{"compound": "baddeleyite (zirconia)", "system": "Al substituting for Zr (Al_Zr), atoms exchanged with reservoirs of the pure elements", "method": "r2SCAN with HSE06 band edges", "remark": "not checked against measurements", "defect formation enthalpy with the Fermi energy at midgap [eV]": 3.70, "most stable charge state with the Fermi level at midgap [e]": -1}
{"compound": "amorphous InGaZnO4 (cooled at 3 K/ps)", "system": "Zn atom (bonded to 4 O at 1.87 to 2.12 Å), defect-free, quenched sample 5", "method": "HSE06 on r2SCAN geometries", "remark": "such values missed their lab check; a learned potential made the glass", "⁶⁷Zn quadrupolar coupling constant C_Q [MHz]": 29.3}
{"compound": "one Pt atom on a free-standing graphene monolayer with a divacancy and 4 substitutional O at its rim", "system": "at the site where it adsorbs", "method": "r2SCAN+rVV10", "remark": "this method missed its lab check", "perpendicular distance from the mid-plane of the sheet [angstrom]": 2.07}
{"compound": "a-SiO₂ with a surface OH coverage of 4.1 per nm²", "system": "reaction [C5H13O2Si]* + Ru(chd)(CO)3 → [C5H13O2Si]Ru(chd)(CO)2* + CO (Ru(chd)(CO)3 = tricarbonyl(1,3-cyclohexadiene)ruthenium) at a full inhibitor layer of trimethoxy(propyl)silane (bound by Si(nPr)(OMe)3 + H* → SiC5H13O2* + CH4O; 2.8 per nm²), less one molecule per cell,, 1.45 nm² of surface per supercell", "method": "optB88-vdW//r2SCAN+rVV10", "remark": "not checked against measurements; one patch of a glass that a learned potential made; the slab has a lower form", "E(adsorbed products) − E(separated reactants) [eV]": 0.55}
{"compound": "NH₃ on Cl-terminated Si(111), all top-layer Si dangling bonds capped by Cl", "system": "molecular adsorption, coverage 0.87 nm⁻²", "method": "HSE06-D3//r2SCAN+rVV10", "remark": "not checked against measurements", "adsorption energy, negative when adsorption is favourable [eV]": -0.13}
{"compound": "W guest atoms at the symmetric (11-24)[1-100] tilt boundary of hcp Ru", "system": "dopant on Ru site, 1.55 dopant atoms/nm²", "method": "DFT-r2SCAN", "shortest W–Ru interatomic distance [angstrom]": 2.61, "Bader partial charge on the W solute [e]": 0.90, "normal expansion relative to the clean grain boundary [angstrom]": 0.01}
{"compound": "Al(CH₃)₂(a) + MoO₂F₂(a) → Al(CH₃)₂F(a) + MoO₂F(a) on a Mo(110) surface", "method": "harmonic transition-state theory on RPBE//rev-vdW-DF2", "remark": "a pose with a barely broken bond is lower; only an estimate, as no saddle converged", "common logarithm of the rate constant of the back reaction in s⁻¹ per site, at 300 °C and unit coverages": 2.1}
{"compound": "Al₂O₃(0001) (α phase, clean surface)", "system": "surface Al atom (bonded to 5 O; 0.6 Å below the adsorbate-free surface's top heavy atom) beside reacted ZnMe2 (split into CH3Zn (on O) and CH3 (on Al)), coverage 0.73 × 10¹⁴ cm⁻²", "method": "PBEsol ΔSCF on r2SCAN+rVV10 geometries", "remark": "its lab check passed, but had no case like this; its calibration, in a metal, may not carry over; other products may be lower", "Al 2p3/2 binding energy (referenced to the vacuum level of the adsorbate-free surface, calibrated to one measured line) [eV]": 78.31}
{"compound": "Ni_4 cluster on the clean m-HfO₂(-111) surface", "system": "before reaction with the surface", "method": "r2SCAN+rVV10", "remark": "this method missed its lab check", "energy of the heaped or upright form less the flat-lying form [eV]": -0.06}
{"compound": "nickel monosilicide", "space_group": "Pmmn", "system": "(101) top surface, in-plane current perpendicular to [010], single crystal, fully diffuse surfaces, setting with a < b", "method": "r2SCAN + a Boltzmann size-effect model", "remark": "not checked against measurements; its bulk resistivity comes from a calculation that missed its lab check", "resistivity at 295 K for a film thickness of 5 nm [μΩ·cm]": 22.0, "resistivity at 295 K for a film thickness of 10 nm [μΩ·cm]": 15.4, "resistivity at 295 K for a film thickness of 20 nm [μΩ·cm]": 11.8}
{"compound": "beta-silicon nitride", "system": "O–O complex (O_N–Oᵢ), lowest-energy configuration for each charge state", "method": "DFT-HSE06", "remark": "the supercell may bias an open shell's anisotropy; not checked against measurements", "ΔEf (q = 0) at a hydrostatic volume change ΔV/V0 = -1.5% [meV]": 70, "ΔEf (q = 0) at a hydrostatic volume change ΔV/V0 = +1.5% [meV]": -77, "E_form(ε_biax = -2%) − E_form(ε_biax = 0), (001) plane, q = 0 [meV]": 241, "E_form(ε_biax = +2%) − E_form(ε_biax = 0), (001) plane, q = 0 [meV]": -336, "ΔE_form (-1% strain, uniaxial stress ∥ [100], q = 0, most stable orientation) [meV]": 35, "ΔE_form (+1% strain, uniaxial stress ∥ [100], q = 0, most stable orientation) [meV]": -62}